r2SCAN, from the optical spectrum predicts that the Co-Al compound CoAl$_6$ (Cmcm, orthorhombic) has a plasma energy of the free electrons of 4.82 eV.
r2SCAN, from the optical spectrum predicts that ScNb$_2$O$_6$ (scandium niobium oxide) (P2$_1$/c, monoclinic) has a plasma energy of the free electrons of 1.93 eV.
r2SCAN, from the optical spectrum predicts that NaAg2Te2 (P-3m1) has a plasma energy of the free electrons of 2.78 eV.
r2SCAN+rVV10, from the optical spectrum predicts that Pd$_2$SbPo (P$\bar{6}$m2, hexagonal) has a plasma energy of the free electrons of 6.14 eV.
PBEsol, from the optical spectrum gives delta-WN (wavelength: 532, thickness: 10) a plasma energy of the free electrons of 8.51 eV.
r2SCAN, from the optical spectrum predicts that the Ba-Pd-Ga compound BaPdGa (P2$_1$3, cubic) has a plasma energy of the free electrons of 3.07 eV.
r2SCAN+rVV10, from the optical spectrum gives Ca3LaIn4 (R-3m) a plasma energy of the free electrons of 4.42 eV.
r2SCAN, from the optical spectrum predicts that β-Nb$_2$N (P$\bar{3}$1m, trigonal) has a plasma energy of the free electrons of 3.90 eV.
r2SCAN, from the optical spectrum gives HfSb$_2$ (hafnium antimonide) (P4/nmm, tetragonal) a plasma energy of the free electrons of 4.42 eV.
r2SCAN+rVV10, from the optical spectrum predicts that Y$_3$Bi$_2$Te (yttrium bismuth telluride) (P$\bar{3}$m1, trigonal) (wavelength: 1340, thickness: 10) has a plasma energy of the free electrons of 3.66 eV.
r2SCAN, from the optical spectrum gives Sr$_2$Ta$_5$O$_9$ (strontium tantalum oxide) (P4/mmm, tetragonal) a plasma energy of the free electrons of 3.18 eV.
r2SCAN, from the optical spectrum gives HfNbN2 (P4/mmm) a plasma energy of the free electrons of 9.25 eV.
r2SCAN, from the optical spectrum predicts that γ-MoC (P$\bar{6}$m2, hexagonal) has a plasma energy of the free electrons of 4.17 eV.
r2SCAN, from the optical spectrum gives TaW (Imma) a plasma energy of the free electrons of 6.64 eV.
r2SCAN, from the optical spectrum gives the Ba-Zn-Ga compound BaZnGa (P$\bar{6}$m2, hexagonal) a plasma energy of the free electrons of 4.29 eV.
r2SCAN, from the optical spectrum predicts that Zr$_2$CS MAX phase has a plasma energy of the free electrons of 3.28 eV.
r2SCAN, from the optical spectrum gives BiPt$_2$Te$_3$ (bismuth platinum telluride) (P$\bar{3}$m1, trigonal) a plasma energy of the free electrons of 4.45 eV.
r2SCAN+rVV10, from the optical spectrum gives Cr$_2$VTe$_4$ (chromium vanadium telluride) (C2/m, monoclinic) a plasma energy of the free electrons of 1.69 eV.
r2SCAN, from the optical spectrum predicts that Ta$_8$B$_{11}$ (tantalum boride) (Imm2, orthorhombic) has a plasma energy of the free electrons of 4.17 eV.
r2SCAN, from the optical spectrum predicts that Sc$_5$SiSe$_5$ (Cm, monoclinic) has a plasma energy of the free electrons of 2.80 eV.
r2SCAN, from the optical spectrum gives the U-Co-Sn compound UCoSn (P$\bar{6}$2m, hexagonal) a plasma energy of the free electrons of 1.95 eV.
r2SCAN, from the optical spectrum predicts that the K-Pd-Pb compound KPd$_2$Pb$_2$ (C2/m, monoclinic) has a plasma energy of the free electrons of 3.92 eV.
r2SCAN, from the optical spectrum predicts that Y$_3$CSe$_2$ (P$\bar{3}$m1, trigonal) has a plasma energy of the free electrons of 4.07 eV.
r2SCAN, from the optical spectrum predicts that SrRhP (strontium rhodium phosphide) (P2$_1$3, cubic) (wavelength: 633, thickness: 10) has a plasma energy of the free electrons of 2.42 eV.